1. the aqueous oxidation of the Si-Si bond of SiH(OH)2-SiH3 (a cluster model of silicon) by peracetic acid, 3 further explicit waters, etchant at 1 mol/L, multistep oxidation: LC-ωPBE-D3(BJ)/SMD//B3LYP-D4 (remark: this method missed its lab check; in ωB97M-V/SMD it lies below a neighboring minimum, so is no barrier from that side) G(TS1) − G(separated reactants) for Si–O bond formation with H transfer at 25 °C 62.0 kJ mol⁻¹
2. one tantalum atom incorporated on the zirconium sublattice of ZrSi2 at 4.6 Å below the silicon-terminated (021) face, axes c < a < b: rev-vdW-DF2 h_Ta above the clean-surface top atomic plane -4.65 Å, off-centre displacement of the tantalum atom 0.03 Å, closest tantalum–silicon contact distance 2.67 Å, QTAIM charge of Ta 0.90 e, maximum displacement of the host atoms 0.07 Å